We ran RPBE on Pd solute atom at the [11̄0]-axis Σ11 symmetric tilt CSL boundary on the (113) plane of fcc Cu (1 solute atom per 0.85 nm²) (remark: only its sign in r2SCAN was checked against measurements) and found that its change in Griffith work of interfacial separation per solute atom (Rice-Wang, negative if embrittling), solute at the energetically preferred site on either fracture surface is 0.03 eV.
When Ti at the Σ5 (210)[001] symmetric tilt grain boundary in bcc Mo (one solute atom per 0.89 nm²) is calculated with PBEsol (remark: only its sign in r2SCAN was checked against measurements), the change in Griffith work of interfacial separation per solute atom (Rice-Wang, negative if embrittling), solute at the energetically preferred site on either fracture surface is -0.35 eV.